Calculated properties

## MoSeTe (space group Pnma), two-dimensional crystal, number of layers: 2
LDA results
cleavage energy E_cl: 0.37 J/m^2

## Mg3Ti2O7 (space group Cmc21), vanadium at the Ti position, 12.5% V substitution
HSE03 results
remark: doubtful
calculated largest energy gap near the Fermi level: 2.676 eV

## Pd4S (space group P-421c)
rev-vdW-DF2 results
density of states N(E) averaged over approximately E_F ± 0.2 eV: 0.541 states/eV per atom

## NbSn2Se6 (space group C2/m)
LDA results
remark: doubtful: it includes the strain energy of another functional's geometry
E_f: -0.49 eV/atom

## Al2GaP2As (11-20) (space group P3m1), 5.9 Å slab
r²SCAN results
ionization energy: 5.70 eV

## Ba2FeNbO6 (space group P4/mmm), Cl at the O position (next to 1 Fe and 1 Nb), 4.17% Cl substitution
PBEsol results
remark: not the ground state
density of states N(E) averaged over approximately E_F ± 0.4 eV: 0.211 states/eV per atom
spin polarisation in the vicinity of the Fermi level: -57.24 %
net spin magnetisation per cell: 15.07 μB
largest atomic spin magnetic moment: 3.357 μB

## HfN (space group P63/mmc)
SCAN results
density of states N(E) averaged over approximately E_F ± 0.4 eV: 0.220 states/eV per atom

## NbW3 (space group Cmmm)
PBEsol results
density of states N(E) averaged over approximately E_F ± 0.2 eV: 0.393 states/eV per atom
mean Fermi velocity ⟨v_F⟩: 7.464 10⁵ m/s
G_VRH: 131.1 GPa
E_VRH: 341.0 GPa
ν_H: 0.301
speed of sound (longitudinal, polycrystalline): 5.253 km s⁻¹